DFT results

Task: estimate the HSE06 hybrid DFT result for monoclinic Na2S4O6·2H2O [#5].
Answer: calculated band gap 4.94 eV

Q: What does HSE06 hybrid DFT give for chalcopyrite AgInS2 [I-42d]?
A: The calculated band gap is 1.47 eV.
As measured, it has a band gap of 1.9 eV (chalcopyrite, 298 K, low-temperature form).

Q: What does HSE06 hybrid DFT give for orthorhombic BaHo2Te4 [#62] (remark: 4f levels left out)?
A: The calculated band gap is 1.34 eV.

Task: estimate the r2SCAN meta-GGA result for monoclinic Cu2HgS3SeSi [#8].
Answer: calculated band gap 0.59 eV